Computed values

Within PBE0-D3(BJ)//ωB97X-D3(BJ), the gas-phase dissociative electron attachment e⁻ + Si(NMe2)3(OH) → Si(NMe2)3 + OH⁻ (remark: not checked against measurements) is found to have a thermochemical onset at 0 K of 3.89 eV.
Within ωB97M-V//ωB97X-D3(BJ), the gas-phase ion-pair formation e⁻ + SiMe3(tBu) → SiMe2(tBu)⁺ + CH3⁻ + e⁻ (remark: not checked against measurements) is found to have a thermochemical onset at 0 K of 9.88 eV.
Within ωB97M-V//ωB97X-D3(BJ), the gas-phase electron-impact dissociative ionization e + MoOBr3 → MoOBr2⁺ + Br + 2e (remark: not checked against measurements) is found to have a thermochemical onset at 0 K of 11.68 eV.
Within ωB97M-V//ωB97X-D3(BJ), the gas-phase dissociative ionization e⁻ + In(C5Me5)Me → In(C5Me5)⁺ + CH3 + 2 e⁻ (remark: not checked against measurements) is found to have a thermochemical onset at 0 K of 7.20 eV.
Within B2GP-PLYP-D3(BJ)//ωB97X-D3(BJ), the gas-phase dissociative ionization e⁻ + InMe2(StBu) → InMe2⁺ + StBu + 2 e⁻ (remark: not checked against measurements) is found to have a thermochemical onset at 0 K of 9.01 eV.
the gas-phase dissociative electron attachment e⁻ + BMe2(O2CH) → BMe(O2CH)⁻ + CH3 was studied in r²SCAN-D4//ωB97X-D3(BJ) (remark: not checked against measurements), where its thermochemical onset at 0 K equals 2.67 eV.
the gas-phase electron-impact dissociative ionization e + AlBr3(CO) → AlBr2(CO)⁺ + Br + 2e was studied in CCSD(T)//ωB97X-D3(BJ) (remark: not checked against measurements), where its thermochemical onset at 0 K equals 11.17 eV.
Within ωB97M-V//ωB97X-D3(BJ), the gas-phase dissociative electron attachment e⁻ + SnBr3 → SnBr2⁻ + Br (remark: not checked against measurements) is found to have a thermochemical onset at 0 K of -0.36 eV.
Within r²SCAN-D4//ωB97X-D3(BJ), the gas-phase dissociative electron attachment e⁻ + HtBu-amd → CH3C(NH)NC(CH3)3⁻ + tBu (parent molecule: N,N'-di-tert-butylacetamidine) (remark: not checked against measurements) is found to have a thermochemical onset at 0 K of 0.91 eV.
the gas-phase electron-impact dissociative ionization Li(allyl) + e⁻ → allyl⁺ + Li + 2e⁻ was studied in PBE0-D3(BJ)//ωB97X-D3(BJ) (remark: not checked against measurements), where its thermochemical onset at 0 K equals 10.20 eV.
the gas-phase dissociative electron attachment e⁻ + AlH(NH3) → Al(NH3)⁻ (as loosely held pieces) + H was studied in B2GP-PLYP-D3(BJ)//ωB97X-D3(BJ) (remark: not checked against measurements), where its thermochemical onset at 0 K equals 2.97 eV.
the gas-phase dissociative ionization e⁻ + AlF3(OMe2) → AlF2(OMe2) + F⁺ + 2 e⁻ was studied in ωB97M-V//ωB97X-D3(BJ) (remark: not checked against measurements), where its thermochemical onset at 0 K equals 24.62 eV.